First-principles data

formula; system; theory; remark; result
interstitial H in amorphous InGaZnO4 of low density (5.24 g/cm³); 168-atom sample no. 3; HSE; "a learned potential made the glass; the activation energy is too high, to judge by measurements"; Em (long-range, from the deepest site), q = +1 1.25 eV
V_O in amorphous In-Ga-Zn-O (In:Ga:Zn = 2:1:2 at. ratio); S2 (161-atom structural model); HISS; "a learned potential made the glass; not checked against measurements"; Em (long-range, from the deepest site), q = +2 1.51 eV